First-principles data

| compound | symmetry | system | functional | remark | result |
|---|---|---|---|---|---|
| tetragonal Zr<sub>2</sub>TaSi<sub>2</sub> | P4/mbm | - | AM05 | - | formation enthalpy -0.93 eV atom⁻¹ |
| La3NbO7 | C2221 | - | r²SCAN | - | cell length a 7.771 Å; cell length b 11.05 Å; lattice constant c 7.825 Å |
| trigonal LuCuAl | P31m | neutral aluminum on the lutetium site, 27-atom supercell | HSEsol | - | density of electronic states g(E) within roughly 0.4 eV on either side of the Fermi level 0.389 states/eV per atom |
| monoclinic ordered Tl<sub>2</sub>S<sub>0.5</sub>Se<sub>0.5</sub> | C2/m | - | PET-OMat-S (machine-learned potential) | - | atomic volume 34.7 Å³ per atom |
| tetragonal NiCu<sub>3</sub> | I4/mmm | neutral copper on the nickel site, 32-atom supercell | HSE03 | - | density of electronic states g(E) within roughly 0.4 eV on either side of the Fermi level 0.293 states/eV per atom |
| monoclinic Y<sub>6</sub>AsN<sub>2</sub>S<sub>2</sub> | C2/m | (110) surface, film thickness 10.6 Å | r2SCAN+D3(BJ) | - | density of electronic states g(E) within roughly 0.2 eV on either side of the Fermi level 0.435 states/eV per atom |
| Na2SnBr4 | Cmmm | neutral Br vacancy (4-fold site), 28-atom cell | LDA | - | net spin magnetic moment per cell 0.996 Bohr magnetons; maximum local spin moment 0.339 Bohr magnetons |
| HgZn4S3Te2 | R3m | (11-20) surface, 8.1 Å film | HSE12 | - | electron affinity (EA) 3.61 eV |
| tetragonal Pd<sub>4</sub>Cu<sub>3</sub>Ga | I4/mmm | neutral palladium on the gallium site, 32-atom supercell | mTASK | - | density of electronic states g(E) within roughly 0.4 eV on either side of the Fermi level 0.311 states/eV per atom |
| tetragonal AcZn<sub>2</sub>VN<sub>4</sub> | I-42m | (100) surface, film thickness 10.7 Å | GGA-PBEsol | - | E<sub>surf</sub> 1.28 J/m2 |
| hexagonal Ba<sub>2</sub>TlPCl<sub>2</sub> | P-6m2 | (11-20) surface, film thickness 6.6 Å | GGA-PBEsol | - | E<sub>surf</sub> 0.43 J/m2 |
| CsRbCdHgSb2 | P3m1 | Ga substituting for Hg, 1 in 4 | r²SCAN | - | substitutional energy 0.55 eV |
| triclinic B<sub>5</sub>P<sub>2</sub>AsBi<sub>2</sub> | P1 | - | HSE | - | formation enthalpy 0.18 eV atom⁻¹ |
| hexagonal Mg<sub>7</sub>Y<sub>3</sub>Ru | P6<sub>3</sub>/mmc | substitutional tantalum on the yttrium site, 1-in-12 replacement | PET-OMat-S (machine-learned potential) | - | substitutional energy 1.75 eV |
| A15 elemental tantalum | - | - | SG4 | - | density of electronic states g(E) within roughly 0.4 eV on either side of the Fermi level 1.053 states/eV per atom |
| CoAg2Al2 | I4mm | - | PET-OMat-S (machine-learned potential) | - | elastic constant C<sub>44</sub> 57.56 GPa; Poisson's ratio from the Hill-averaged bulk and shear moduli 0.356; polycrystalline longitudinal sound velocity 4.591 km s⁻¹; transverse wave speed c<sub>T</sub> in a polycrystalline solid 2.171 km s⁻¹; Debye temperature from elastic constants 294.7 K |
| Nb<sub>2</sub>RhS<sub>6</sub> | - | neutral missing rhodium atom in a sheet, 45-atom supercell, referenced to the pure elements | HSE | doubtful: it includes the strain energy of another functional's geometry | E<sub>form</sub> 3.84 eV |
| orthorhombic MnAl<sub>5</sub>Cd | Ama2 | - | r²SCAN | - | atomic volume 15.9 Å³ per atom |
| hexagonal BaRh<sub>6</sub>Ge<sub>4</sub> | P-6m2 | neutral germanium interstitial, 33-atom supercell | r²SCAN | - | density of electronic states g(E) within roughly 0.4 eV on either side of the Fermi level 0.377 states/eV per atom |
| orthorhombic ScTaCo<sub>2</sub>Bi<sub>2</sub> | Pmn2<sub>1</sub> | (100) surface, film thickness 4.3 Å | LDA | - | electron affinity (EA) 4.16 eV |
| trigonal Ta<sub>3</sub>MoN<sub>2</sub> | P3m1 | - | GAM | - | density of electronic states g(E) within roughly 0.4 eV on either side of the Fermi level 0.533 states/eV per atom |
| V-phase Sc<sub>2</sub>AlSi<sub>2</sub> | - | - | AM05 | - | density of electronic states g(E) within roughly 0.4 eV on either side of the Fermi level 0.384 states/eV per atom |
| B20 PtAl | - | substitutional manganese on the platinum site, 3.12% Mn-doped | MS1 | - | density of electronic states g(E) within roughly 0.4 eV on either side of the Fermi level 0.181 states/eV per atom; spin polarisation of the electronic states near the Fermi level -15.83 %; maximum local spin moment 3.709 Bohr magnetons |
| C54-titanium disilicide | - | substitutional iridium on the silicon site, 1-in-24 replacement | GGA-PBEsol | - | density of electronic states g(E) within roughly 0.4 eV on either side of the Fermi level 0.434 states/eV per atom |